Measurements on Ag on Al2O3 find a Schottky barrier for electrons of 2.71 eV (film, 77 K, thermally grown AlOx, 2.5 nm, Fowler-Nordheim tunnelling onset). At the r2SCAN+rVV10 with HSE06 band edges level, Ag(111) on Al2O3(01−12) (corundum structure) shows a φBn of 4.15 eV.
According to r2SCAN+rVV10 with HSE06 band edges, P63/mmc NbSe2(0001) on R-3c TeO3(11-20) (remark: this method failed a lab check: a barrier's change between two metals on one substrate) has a φBn of -0.0728 eV and a φBp of 3.22 eV.
According to r2SCAN+rVV10 with HSE06 band edges, AlInN2(010) (Pmc21) [wurtzite (10-10)] covered by LaCu2(10-11) (P6/mmm), lattice match 3 (remark: this method failed a lab check: a barrier's change between two metals on one substrate) has a φBn of 0.578 eV and a φBp of 1.94 eV.
At the r2SCAN+rVV10 with HSE06 band edges level, Si3Ge(110) (P-4m2) [diamond structure (100)] covered by MoP(0001) (P-6m2) (remark: this method failed a lab check: a barrier's change between two metals on one substrate) shows a φBn of 0.397 eV and a φBp of 0.428 eV.
According to r2SCAN+rVV10 with HSE06 band edges, monolayer PtSe2 on Cd(10-10) (remark: this method failed a lab check: a barrier's change between two contacts, against spectra) has a φBn of 0.714 eV and a φBp of 1.03 eV.
At the r2SCAN+rVV10 with HSE06 band edges level, NiBr2(0001) (R-3m) covered by Nb3Ge(111) (Pm-3n) (remark: this method failed a lab check: a barrier's change between two metals on one substrate) shows a φBn of 1.04 eV and a φBp of 2.24 eV.
According to r2SCAN+rVV10 with HSE06 band edges, P63/mmc AlTi4N3(0001) on F-43m ZnTe(100) (remark: this method failed a lab check: a barrier's change between two metals on one substrate) has a φBn of 0.682 eV and a φBp of 1.35 eV.
According to r2SCAN+rVV10 with HSE06 band edges, SrTa2O6(100) (Pnma) covered by Pt2B(0001) (P63/mmc) (remark: this method failed a lab check: a barrier's change between two metals on one substrate) has a φBn of 0.550 eV and a φBp of 4.25 eV.
According to r2SCAN with HSE06 band edges, TaN on InGaP2(001) (remark: this method failed a lab check: a barrier's change between two contacts on one III–V crystal; this method failed a lab check: a barrier's change between two nitrides or other such compounds on Si or Ge) has a φBn of 0.886 eV and a φBp of 0.847 eV.
At the r2SCAN+rVV10 with HSE06 band edges level, Fm-3m Pt(110) on Immm Sr2PdO3(001) (remark: this method failed a lab check: a barrier's change between two metals on one substrate) shows a φBn of 0.502 eV and a φBp of 1.53 eV.
Experiment gives Al on CdTe a Schottky barrier for electrons of 0.76 eV (n-type) and a Schottky barrier for holes of 0.68 eV (interface Fermi level relative to valence-band maximum). At the r2SCAN with HSE06 band edges level, Al on CdTe(001) (remark: this method failed a lab check: a barrier's change between two contacts on one III–V crystal; this method failed a lab check: a barrier's change between two nitrides or other such compounds on Si or Ge) shows a φBn of 0.109 eV and a φBp of 1.13 eV.
At the r2SCAN+rVV10 with HSE06 band edges level, P6/mmm ScB2(0001) on F-43m InP(111)A, fit 2 (remark: this method failed a lab check: a barrier's change between two metals on one substrate) shows a φBn of 0.677 eV and a φBp of 0.705 eV.
According to r2SCAN+rVV10 with HSE06 band edges, CaPtF6(01-12) (R-3) covered by TiN(100) (Fm-3m) (remark: this method failed a lab check: a barrier's change between two metals on one substrate) has a φBn of 2.07 eV and a φBp of 2.58 eV.
According to r2SCAN+rVV10 with HSE06 band edges, BeO(10-10) (P63mc) covered by Nb3Sn(100) (Pm-3n) (remark: this method failed a lab check: a barrier's change between two metals on one substrate) has a φBn of 4.31 eV and a φBp of 5.28 eV.
According to r2SCAN+rVV10 with HSE06 band edges, the Os(10-10)–GaS monolayer interface (remark: the sheet didn't stay whole; this method failed a lab check: a barrier's change between two contacts, against spectra) has a φBn of 1.01 eV and a φBp of 2.27 eV.
At the r2SCAN+rVV10 with HSE06 band edges level, ZnCr2O4(111) (Fd-3m) covered by Au(111) (Fm-3m), lattice match 3 (remark: this method failed a lab check: a barrier's change between two metals on one substrate) shows a φBn of 2.64 eV and a φBp of 1.61 eV.